First-principles data

- RbC (Pnma), (010) surface, 4.7 Å film: AM05 (remark: doubtful: it includes the strain energy of another functional's geometry) specific surface energy 0.16 J m-2